We ran r2SCAN meta-GGA on V$_{6}$NiRu (Pm$\bar{3}$) and found that its volume is 12.9 Å³/atom.
When MnTa$_{2}$Se$_{2}$S$_{4}$ (Cc) is calculated with r2SCAN+rVV10, the volume is 19.9 Å³/atom.
We ran r2SCAN meta-GGA on Sc6RuAs2 (P-62m) and found that its volume is 20.1 Å³/atom.
When Y3P2Te (P63/mmc) is calculated with r2SCAN+rVV10, the volume is 24.7 Å³/atom.
When Ca$_{2}$MgN (R$\bar{3}$m) is calculated with r2SCAN meta-GGA, the volume is 24.0 Å³/atom.
We ran r2SCAN meta-GGA on ScRh$_{4}$Zn$_{3}$ (R$\bar{3}$m) and found that its volume is 14.0 Å³/atom.
We ran r2SCAN meta-GGA on Rb$_{2}$CrPu$_{3}$O$_{12}$ (C2/m) and found that its volume is 16.7 Å³/atom.
When Li(H$_{2}$Se)(SeH) (C2/m) is calculated with r2SCAN+rVV10, the volume is 19.1 Å³/atom.
When Ba3UTe7 (Imm2) is calculated with r2SCAN+rVV10, the volume is 37.6 Å³/atom.
We ran r2SCAN meta-GGA on Y$_{4}$Cu$_{3}$Sb$_{8}$ (I$\bar{4}$2m) and found that its volume is 24.0 Å³/atom.
When ZnP$_{2}$N$_{4}$ (R$\bar{3}$) is calculated with r2SCAN meta-GGA, the volume is 10.6 Å³/atom.
We ran r2SCAN meta-GGA on Sr$_{2}$CaAu (Cmcm) and found that its volume is 38.6 Å³/atom.
We ran r2SCAN meta-GGA on Zr$_{2}$Ru$_{3}$Al (P4/mmm) and found that its volume is 16.0 Å³/atom.
When SrCaMnS$_{3}$ (Pnma) is calculated with r2SCAN meta-GGA, the volume is 22.9 Å³/atom.
We ran r2SCAN meta-GGA on MgAu$_{8}$Zn$_{2}$ (C2/m) and found that its volume is 16.8 Å³/atom.
When Fr$_{3}$Pu$_{2}$Cl$_{8}$ (P$\bar{1}$) is calculated with r2SCAN+rVV10, the volume is 36.1 Å³/atom.